Calculated properties

[ωB97M-V/SMD//B3LYP-D4 with no outer waters and a literature proton hydration energy] aqueous equilibrium [TaO(OH)3(H2O)2] + HSO3⁻ + H⁺ ⇌ [Ta(SO3)(OH)3(H2O)] + 2 H2O, ligand, in any protonation state: sulfite (remark: not checked against measurements, and ωB97M-V/SMD's mean absolute error on binding constants is 8.1 log units): logarithmic equilibrium constant log K at 25 °C = 8.2, standard Gibbs free energy of reaction at 25 °C = -46.7 kJ mol⁻¹